Calculated properties

PBEsol gives the (001) surface of rock-salt HfN (space group Fm-3m) (11.3 Å film) a work function Φ of 2.16 eV. As measured, HfN (Fm-3m) has a work function of 3.7 eV. optB88-vdW predicts that a neutral Ta vacancy (site 1 of 3) in Ta3MoSe8 (space group P1) (24-atom cell) has a density of states within about 0.4 eV of the Fermi energy of 0.493 states/eV per atom. PBEsol+D3 gives zinc-blende boron monophosphide (remark: doubtful: it includes the strain energy of another functional's geometry) a heat of formation of -0.46 eV/atom. Experiment gives BP (F-43m) a formation enthalpy of -115.5 kJ/mol (cubic, 298 K). PBE gives Cs2LiAgCl4 (space group P4mm, No. 99) a heat of formation of -1.60 eV/atom. HSE06@PBE predicts that the orthorhombic lanthanum orthotantalate(010) surface (7.3 Å film) has a calculated smallest valence-to-conduction band gap at the same k-point of 5.362 eV. PBEsol predicts that the ordered Sn0.25Si0.75(100) surface (space group C2/m, No. 12) (6.6 Å film, hydrogen-capped) has a calculated VBM–CBM gap of 1.11 eV. LDA predicts that a nanosheet of Bi2SSeTe (space group R3m, No. 160) (2 layers) (remark: doubtful) has an ionisation energy of 5.19 eV. LDA gives ScGaAl6N8 (space group P1, No. 1) an electron band mass of 0.32 m₀. PBE+D3(BJ) predicts that Sn substituting for Ga (Sn_{Ga}) in ordered In0.5Ga0.5S (space group R3m, No. 160) (1 in 7) has a substitutional energy of 1.40 eV. PBE+D3 gives Si3GeAs4O2 (space group P1) a heat of formation of -0.60 eV/atom. r2SCAN+rVV10 predicts that Mo2ReS6 (space group Cm, No. 8) (remark: doubtful) has a density of states within about 0.4 eV of the Fermi energy of 0.368 states/eV per atom. PBEsol gives the niobium metal(110) surface (9.4 Å film) a density of states within about 0.2 eV of the Fermi energy of 1.354 states/eV per atom.